compound; system; theory; remark; principal ²⁷Al hyperfine value (smallest in size) [MHz]; principal ²⁷Al hyperfine value (middle in size) [MHz]; principal ²⁷Al hyperfine value (largest in size) [MHz]
wurtzite aluminium nitride; P atom occupying a N lattice site (PN), charge +3, spin 1/2, about C1 symmetry, nucleus: Al with 3 N at 1.82 to 1.87 Å and 1 P at 2.22 Å, 2.22 Å from the atom with the most spin; HSE06; "a lower, rearranged state exists; the isotropic part lacks core polarization"; -13.7; -13.8; -14.3
alpha-aluminum(III) oxide; O-site vacancy complexed with a C atom occupying an O lattice site (VO–CO), charge -1, spin 1/2, about C1 symmetry, nucleus: Al with 5 O at 1.89 to 2.08 Å and 1 C at 1.91 Å, 5.68 Å from the atom with the most spin; HSE06; the isotropic part lacks core polarization; 104; 104; 121